Simulation summary

Calculations on CaLa3Te4 in Cmmm with r2SCAN+rVV10, for its lowest face yield a γs of 0.55 J/m2 and a work function of 2.89 eV.

Calculations on B1 ScN with r2SCAN, for its lowest face yield a γs of 1.36 J/m2 and a surface ionization energy of 3.69 eV.

With r2SCAN, for its lowest face, we obtain for Ba3Nb2O7 in I4/mmm a γs of 0.51 J/m2.

Calculations on Ni2FeO4 in Fd-3m with r2SCAN, for its lowest face yield a γs of 1.32 J/m2 and a work function of 5.31 eV.

With r2SCAN, for its lowest face, we obtain for K2NiF4-type Ba2ZrO4 a γs of 0.60 J/m2 and a surface ionization energy of 3.90 eV.

Calculations on Cu4TeS3 in Pmn21 with r2SCAN+rVV10, for its lowest face yield a γs of 0.56 J/m2 and a work function of 5.75 eV.

Calculations on K6OTe2 in P-3m1 with r2SCAN+rVV10, for its lowest face yield a γs of 0.27 J/m2 and a surface ionization energy of 3.83 eV.

Calculations on TiVC2 in R-3m with r2SCAN, for its lowest face yield a γs of 1.52 J/m2 and a work function of 4.11 eV.

Calculations on ScNiGa in C2/m with r2SCAN, for its lowest face yield a γs of 1.22 J/m2 and a work function of 3.45 eV.

With r2SCAN, for its lowest face, we obtain for Sc3NiC4 in Immm a γs of 1.57 J/m2 and a work function of 3.38 eV.

With r2SCAN+rVV10, for its lowest face, we obtain for Bi2Si3O9 in P63/m a γs of 0.65 J/m2 and a surface ionization energy of 4.74 eV.

Calculations on Cu2SiTe2S in Imm2 with r2SCAN+rVV10, for its lowest face yield a γs of 0.28 J/m2 and a surface ionization energy of 4.92 eV.

Calculations on Sc4Mg3 in I4/mmm with r2SCAN+rVV10, for its lowest face yield a γs of 0.85 J/m2 and a work function of 3.17 eV.

Calculations on Ca5Ir3O12 in P-62m with r2SCAN, for its lowest face yield a γs of 0.97 J/m2 and a work function of 5.16 eV.

Calculations on ScHfOs2 in Fm-3m with r2SCAN, for its lowest face yield a γs of 2.60 J/m2 and a work function of 4.35 eV.

With r2SCAN+rVV10, for its lowest face, we obtain for Sc8ZrN6 in R-3 a γs of 1.58 J/m2 and a work function of 2.64 eV.